DFT results

Pb3HgNb2O9 (space group Cm) | DFT (r2SCAN) | high-frequency dielectric constant ε_∞ (r2SCAN): 5.90
GaSiO3 (space group C2/c) | DFT (r2SCAN) | bulk elastic modulus: 131 GPa
cubic AlV2O4, (110) surface plane | DFT (r2SCAN) | work function φ: 4.43 eV
tetradymite-type Bi2TeSe2, Si replacing Bi | the study of a defect in HSE06 (with r2SCAN+rVV10's lattice and size correction) | donor level below the CBM (HSE06): 0.23 eV | defect acceptor ionization energy E_A − E_V calculated with HSE06: 0.93 eV | depth of the deepest CTL from the closest band edge (HSE06 hybrid functional): 0.23 eV
ordered CuAlTe1.5S0.5 (space group C2) | derived from HSE06, and from the study of doping limits (r2SCAN+rVV10, against HSE06's band edges) | separation of the n-type and p-type Fermi-level pinning energies: 1.06 eV
V6O13 (space group C2/m) | r2SCAN+U (on a learned potential's structures, which DFT didn't relax again where its forces were small, with any size correction from that potential's own relaxations) (remark: here with no correction for the supercell's size) | interstitial Cu migration barrier along the lowest-energy path: 0.317 eV
Al5Sb3Te3 (space group Cm) | hybrid DFT (HSE06) | calculated E_gap: 1.72 eV
Th2Os (space group P-3m1) | r2SCAN+rVV10 | volumetric mass density: 12.01 g/cm^3 | energy of cohesion: 7.22 eV per atom | electronic density of states at the Fermi level N(E_F): 0.954 per eV per atom
GaB15As8P8 (space group C2) | r2SCANh | magnetic moment: 0.00 μB/atom
Pd3Ga (space group I4/mmm) | DFT (r2SCAN) | volumetric mass density: 11.02 g/cm^3 | ΔE vs. competing phases: 38 meV atom⁻¹ | energy of cohesion: 4.25 eV per atom | electronic density of states at the Fermi level N(E_F): 0.36 per eV per atom
ZnSnN2 (space group P3m1) | a fit to the RPA's screening (on r2SCAN's bands) | inverse range of the dielectric screening: 1.42 Å⁻¹
CuBe2GaS4 (space group I-42m), (110) surface plane | HSE06, as a correction to r2SCAN+rVV10 | ionization energy (HSE06): 6.31 eV | EA (HSE06, most stable surface): 2.92 eV
Ta11Pt4 (space group P42/mnm), (310) surface | DFT (r2SCAN) | work function φ: 4.46 eV
LaMg4Cu (space group P-62m) | DFT (r2SCAN) | bulk elastic modulus: 46 GPa
high-pressure CsB5O8 | hybrid DFT (HSE06) | magnetic moment: 0.00 μB/atom
ordered Ba0.5Ca0.5TiO3 (space group Amm2), (100) surface plane | r2SCAN+rVV10 | specific surface energy: 1.31 J/m²